Calculated properties

We ran DFT-r2SCAN on bütschliite K2Ca(CO3)2 and found that its E_form is -2.2 eV/atom. We ran DFT-r2SCAN on monoclinic LiLa(CO3)2 (C2/c) and found that its E_form is -2.3 eV/atom. We ran DFT-r2SCAN on BaHCl (P4/nmm) and found that its E_form is -1.9 eV/atom. We ran DFT-r2SCAN on perovskite CaTcO3 and found that its E_form is -2.4 eV/atom.